crystal  space group  functional  magnetic anisotropy field μ₀H_K calculated self-consistently with r²SCAN [T]  dimensionless magnetic hardness calculated self-consistently with r²SCAN  theoretical limit of the maximum energy product (self-consistent r2SCAN) [kJ/m³]  r²SCAN-calculated μ_0M_s [T]
Fe2NiIrAl  I4mm  r²SCAN  4.1  1.25  333  1.29
L10 CoPt  P4/mmm  r²SCAN  9.4  2.10  227  1.07